Computed values

Within r2SCAN+U, hexagonal Cs2NaFeF6 (space group R-3m) is found to have a Cs 5p electron count per atom (filled states) of 6.0, a VBM-referenced center of mass of the occupied Cs 5p partial DOS of -5.06 eV, a Fe 3d electron count per atom (filled states) of 5.5, a VBM-referenced center of mass of the occupied Fe 3d partial DOS of -4.98 eV, a F 2p electron count per atom (filled states) of 5.8 and a VBM-referenced center of mass of the occupied F 2p partial DOS of -1.84 eV.